Simulation summary

InGaZnO₄ (R3m, #160) (+2.4% uniaxial strain along [11-20]) was studied in PBE, where its mean transverse strain ε_trans equals -0.825 %.

NbWIr₆ (P6̄m2, #187) (+2% uniaxial strain along [0001]) was studied in PBEsol, where its mean transverse strain ε_trans equals -0.439 %.

Within PBEsol, LaYAl₂O₆ (I4̄2m, #121) (-4.5% uniaxial strain along [001]) is found to have a mean transverse strain ε_trans of 1.508 %.

Ge₂Si (P3m1, #156) (+0.75% uniaxial strain along [11-20]) was studied in PBEsol, where its mean transverse strain ε_trans equals -0.155 %.

Within r2SCAN, TiRuO3 (R3c) (+2% uniaxial strain along [0001]) is found to have a mean transverse strain ε_trans of -0.968 %.

Within PBEsol, TaCrMo2N4 (P-6m2) (-2.25% uniaxial strain along [11-20]) is found to have a mean transverse strain ε_trans of 0.513 %.

Within PBEsol, Ru₃Co₃Ni (R3m, #160) (+3% uniaxial strain along [0001]) is found to have a mean transverse strain ε_trans of -0.512 %.

YAlO₃ (R32, #155) (-1% uniaxial strain along [0001]) was studied in PBEsol, where its mean transverse strain ε_trans equals 0.258 %.

Mn3Fe3Ni4 (P4/mmm) (+3.6% uniaxial strain along [110]) was studied in PBEsol (remark: doubtful), where its mean transverse strain ε_trans equals -1.188 %.

Within PBEsol, Co₂ZrSi₂ (I4/mmm, #139) (+3% uniaxial strain along [001]) is found to have a mean transverse strain ε_trans of -0.770 %.

Ir₂Pd (I4/mmm, #139) (-2% uniaxial strain along [001]) was studied in PBE, where its mean transverse strain ε_trans equals 0.655 %.

Within PBEsol, ZnTe (P6₃mc, #186) (+1% uniaxial strain along [0001]) is found to have a mean transverse strain ε_trans of -0.224 %.